Simulation summary

compound & symmetry & system & theory & remark & formation energy [eV/atom] & experiment \\
\hline
CaO$_6$SrTi$_2$ & P4/mmm, #123 & - & GGA-PBEsol & doubtful: it includes the strain energy of another functional's geometry & -3.23 & - \\
LiNaNbO$_6$Ta & R3, #146 & - & r²SCAN+rVV10 & - & -2.86 & - \\
C$_3$HfTi$_2$ & I4/mmm, #139 & - & GGA-PBEsol & doubtful: it includes the strain energy of another functional's geometry & -0.87 & - \\
CoAg2NiAl4 & I4mm & - & SevenNet-l3i5 (machine-learned potential) & - & -0.25 & - \\
AlN$_2$P & Pmma, #51 & - & rev-vdW-DF2 & - & -0.22 & - \\
NbSi$_2$Zr & Immm, #71 & - & optB88-vdW & doubtful: it includes the strain energy of another functional's geometry & -0.37 & - \\
Pt4Pd3NiSi8 & Pm & - & MACE-MPA-0 (machine-learned potential) & - & -0.61 & - \\
Au4OS & P-43m & - & GGA-PBEsol & - & 0.03 & - \\
fluorite HfH2 & Fm-3m & - & PET-OMat-S (machine-learned potential) & - & -0.50 & HfH2 (I4/mmm): formation enthalpy -132 kJ/mol, or -0.456 eV/atom \\
CdGe$_2$O$_6$Zn & R3, #146 & - & MACE-MPA-0 (machine-learned potential) & - & -1.63 & - \\
LaO$_3$Sc & P3m1, #156 & - & DFT-LDA & - & -3.73 & - \\
CoPtNi2 & Pmm2 & - & SevenNet-0 (machine-learned potential) & - & -0.03 & - \\
GeNi$_4$Si$_3$ & R3, #146 & - & GGA-PBEsol & - & -0.42 & - \\
ReW$_{3}$Se$_{2}$Te$_{6}$ & Pm, No. 6 & - & PBE+D3(BJ) & - & -0.14 & - \\
Cu$_5$IrTi$_3$W & Amm2, #38 & - & DFT-LDA & - & -0.08 & - \\
ErAs & F-43m & - & SevenNet-0 (machine-learned potential) & - & -1.05 & ErAs (NaCl structure, Fm-3m): formation enthalpy -75.6 kcal/mol \\
Mo$_4$S$_3$Se$_3$Te$_2$ & Pm, #6 & - & DFT-LDA & doubtful: it includes the strain energy of another functional's geometry & -0.72 & - \\
Al$_5$BiSb$_4$ & R3m, #160 & - & GGA-PBE & - & -0.11 & - \\
PbSeTeZn & P3m1, #156 & - & GGA-PBEsol & - & -0.32 & - \\
PtSe$_4$Sn & - & isolated sheet & GGA-PBEsol & - & -0.37 & - \\
Cl$_4$CuY & P2/m, #10 & - & PBE+D3(BJ) & - & -1.68 & - \\
Bi$_2$GeSb$_2$Te$_7$ & P-3m1, #164 & - & rev-vdW-DF2 & - & -0.16 & - \\
B1 ClLi & - & - & PBE+SOC & - & -1.93 & formation enthalpy -408.8 kJ/mol (cubic, 298 K) \\
AgCo & P4mm, #99 & - & GGA-PBE & doubtful: it includes the strain energy of another functional's geometry & 0.33 & - \\
SSe$_3$Sn$_2$ & P-6m2, #187 & - & PBE+D3(BJ) & - & -0.19 & - \\
rock-salt NNb & - & - & GGA-PBE & - & -0.99 & NNb (hexagonal): formation enthalpy -55.9 kcal/mol (298 K) \\
Al$_2$BiSb & P-4m2, #115 & - & GGA-PBE & - & -0.05 & - \\
CoFe$_2$Mn$_2$ & I4mm, #107 & - & GGA-PBEsol & - & 0.08 & - \\
MoN$_2$Ta & P3m1, #156 & - & WC & doubtful: it includes the strain energy of another functional's geometry & -1.09 & - \\
MoSe$_5$Te$_3$W$_3$ & P3m1, #156 & - & rev-vdW-DF2 & - & -0.38 & - \\
FeKO$_8$Ti$_3$ & Cm, #8 & - & PBE+U & - & -3.01 & - \\
Pd$_2$SiTeY$_2$ & R3m, #160 & - & LAK & doubtful: it includes the strain energy of another functional's geometry & -0.90 & - \\